La, slab cut parallel to the (0001) plane, about 9 Å thick; DFT (PBEsol); vacuum work function: 3.19 eV
HfPdSi in Pnma, (010) surface, 7.8 Å film; DFT (PBEsol); vacuum work function: 4.25 eV
GaSnTe2 in #123, (110) slab, 9.1 Å film; DFT (r2SCAN); vacuum work function: 4.74 eV
AuCuSn2 in #164, (11-20) slab, 6.3 Å film; DFT (PBEsol); vacuum work function: 4.45 eV
Ta2MoReS8 in #8, two-dimensional structure, 2 layers; vdW-DF; vacuum work function: 5.68 eV
HfZr2N3 in #139, (001) slab, 13.7 Å film; DFT (LDA); vacuum work function: 2.57 eV
ZrTa2C3 in #71, (001) slab, 19.3 Å film; DFT (r2SCAN); vacuum work function: 4.23 eV
ζ-Nb4C3, (11-20) slab, 4.7 Å film; DFT (PBEsol); vacuum work function: 3.77 eV